DFT results

* the reaction MoHCp(CO)* → MoCp(CO)* + H* on Mo(110): r²SCAN+rVV10//rev-vdW-DF2 (remark: this method puts whole depositions too far uphill; close to its periodic image, so may depend on the cell's size) energy of reaction with all species adsorbed separately 0.08 eV
* clean TiN(100), reaction Si(nPr)Cl3 → Si(nPr)Cl2* + Cl* (Si(nPr)Cl3 = trichloro(propyl)silane), simulation cell cross-section 1.16 nm²: optB88-vdW//r²SCAN+rVV10 (remark: r2SCAN+rVV10 missed its lab check on barriers) transition-state energy relative to the adsorbed state 0.15 eV, transition-state level, with the zero of energy at the separated reactants -1.67 eV
* HfCp2Cl2 adsorbed on Si(100)-(2×1), with one Cl on each dimer atom, molecularly adsorbed at 0.85 per nm²: HSE06-D3//r²SCAN+rVV10 (remark: not checked against measurements) adsorption energy (negative if bound) -0.63 eV
* beta-Si3N4 (space group P63/m), vacancy of Si, charge -2, on the N site with 3 Si at 1.73 Å: DFT-r2SCAN (remark: such values missed their lab check; the frozen core may make Si's shifts 10 to 20% too large) initial-state chemical shift of the silicon 2p binding energy for one atom 1.6 Å from the centre of the defect, referenced to the perfect lattice -0.66 eV, initial-state chemical shift of the silicon 2p binding energy for one atom 2.0 Å from the centre of the defect, referenced to the perfect lattice -0.57 eV, mean initial-state Si 2p binding energy shift of 2 atoms at 3.2 Å from the defect centre, relative to the pristine crystal -1.94 eV, mean initial-state Si 2p binding energy shift of 2 atoms at 4.1 Å from the defect centre, relative to the pristine crystal -1.93 eV
* a-In–Ga–Zn–O with cation ratio In:Ga:Zn = 4:2:3, O atom (bonded to 2 In and 2 Zn at 1.98 to 2.23 Å), defect-free, melt-quenched sample 2: DFT-r2SCAN (remark: such values missed their lab check; a learned potential made the glass) ¹⁷O quadrupole coupling constant (C_Q) 3.55 MHz, η_Q 0.38
* zinc-blende AlAs, Ni on the Al site: DD-RSH-CAM (remark: this charge state isn't settled) shortest Ni–As separation, defect charge 0 2.45 angstrom, distance of the Ni atom from the lattice site, charge 0 0.12 angstrom, shortest Ni–As separation, defect charge -1 2.46 angstrom, distance of the Ni atom from the lattice site, charge -1 0.10 angstrom
* a-In–Ga–Zn–O with cation ratio In:Ga:Zn = 1:2:1, Ga atom (bonded to 5 O; 3.10 Å from the defect) at interstitial H (charge -1; as H on metal; nearest metals Ga at 1.5 Å, Ga at 2.7 Å, In at 2.8 Å, Ga at 3.0 Å and Ga at 3.0 Å): HSE06 on r²SCAN geometries (remark: such values missed their lab check; a learned potential made the glass; usually not the lowest form at this charge; includes a lasting rearrangement of the glass) NQCC C_Q for Ga-71 -9.0 MHz
* cubic Ag (space group Fm-3m, #225), Rh on a lattice site: RPBE + defect scattering theory dilute-limit defect resistivity per at.% 2.78 μΩ cm per at.%
* a-In–Ga–Zn–O with cation ratio In:Ga:Zn = 5:1:3, In atom (neighbours O at 2.05, 2.13, 2.20, 2.21 and 2.37 Å; H at 2.20 Å; nearest metal In at 3.09 Å; 2.2 Å from the defect) at interstitial H (charge 0; as H on metal; nearest metals Zn at 1.7 Å, In at 2.2 Å, Zn at 2.6 Å, Ga at 3.0 Å and Ga at 3.2 Å): LAK on r²SCAN geometries (remark: a learned potential made the glass; the structure isn't a minimum in HSE06; this form is never the stable one in HSE06) s-projected atomic spin population (PAW sphere) -0.004 electrons, p spin population ρ_p inside the atom's PAW sphere 0.002 electrons, d contribution to the atomic spin moment inside the PAW sphere 0.007 electrons
* NCCN_ad → 2 CN_ad on Ir(211): RPBE//rev-vdW-DF2 activation barrier relative to the adsorbed reactant 0.45 eV
* the reactant complex of the gas-phase protolysis Al(CH3)2Cl + HCOOH → Al(HCOO)(CH3)Cl + CH4, singlet: PW6B95-D3(BJ)//ωB97X-D3(BJ) (remark: not checked against measurements) ΔH_298 with respect to the isolated reactants -109.5 kJ mol⁻¹
* CH3C(CH2)CH2/W(110): r²SCAN+rVV10//rev-vdW-DF2 (remark: the same calculation in rev-vdW-DF2 missed its lab check) formation energy relative to CH4(g) and H2(g) 1.46 eV
* dissociation of adsorbed CH2CHC into adsorbed CHCHC and H on Ni/Si-terminated NiSi(010) (b < a < c setting): harmonic transition-state theory on r²SCAN+rVV10//rev-vdW-DF2 (remark: the same calculation in rev-vdW-DF2 missed its lab check on barriers) log10 of the forward rate constant in s⁻¹ at 200 °C 0.1, log10 of the forward rate constant in s⁻¹ at 300 °C 2.4, log10 of the forward rate constant in s⁻¹ at 400 °C 4.0, log10 of the backward rate constant in site⁻¹ s⁻¹ at 300 °C and unit coverages 2.2
* reaction BC* → B* + C* on Al/Ni-terminated NiAl(110): optB88-vdW//rev-vdW-DF2 (remark: not checked against measurements) energy of reaction with all species adsorbed separately 0.05 eV
* Ca substituting for Ga at the 180° domain wall on (10-10) in wurtzite GaN, zigzag inversion domain boundary (IDB*), charge state q = -1, one defect per 99 Å² of wall, planar wall motion: LDA on r²SCAN+rVV10 geometries (remark: not checked against measurements) ΔE‡ for motion of the undefected domain wall, same area of wall 3.459 eV
* H_Ti in TiSi2(111) (C54 phase, Si-terminated, site depth 1.8 Å), axes a < b < c, H sits at the side of the vacancy, whose formation is included: BEEF-vdW on rescaled rev-vdW-DF2 geometries (remark: the same calculation in rev-vdW-DF2 missed its lab check on pure metals; the clean surface is partly reconstructed; metastable, as the impurity lies lower away from the site) substitution energy (H taken from gaseous ½ H2, Ti returned to solid Ti) 3.30 eV, impurity segregation energy, E(this site) − E(same site type 4.7 Å deep) -0.83 eV